Computed values

r2SCAN on HSE06 geometries gives a C atom occupying a N lattice site adjacent to a S atom occupying a N lattice site in c-BN (charge +1, spin 1/2, about Cs symmetry, nucleus: S with 4 B at 1.79 to 1.81 Å, part of the defect, 2.5 Å from the atom with the most spin) (remark: the isotropic part lacks core polarization) an isotropic ³³S hyperfine constant of 29.7 MHz and an anisotropic ³³S hyperfine parameter b (A∥ = a + 2b) of 12.1 MHz.
hybrid DFT (HSE06) predicts that a S atom occupying an O lattice site in B1 MgO (charge +1, spin 1/2, about D2h symmetry, nucleus: S with 6 Mg at 2.31 to 2.33 Å, part of the defect and with the most spin) (remark: the isotropic part lacks core polarization) has an isotropic ³³S hyperfine constant of 5.65 MHz and an anisotropic ³³S hyperfine parameter b (A∥ = a + 2b) of 55.5 MHz.